First-principles data

amorphous InGaZnO4 of low density (5.53 g/cm³), In atom (with a share of the trapped electrons; neighbours O at 2.09, 2.23, 2.38 and 2.40 Å; nearest metal Zn at 2.65 Å; 1.89 Å from the defect) at an O vacancy (charge 0; the missing O was bonded to 1 In, 1 Ga and 2 Zn; nearest metals In at 1.9 Å, Zn at 2.0 Å, Zn at 2.2 Å, Ga at 2.3 Å and Zn at 3.6 Å) by HSE06 ΔSCF on r2SCAN geometries (remark: not checked against measurements; a learned potential made the glass) -> EB(In 3d) − ⟨EB(In 3d, defect-free film)⟩ -0.69 eV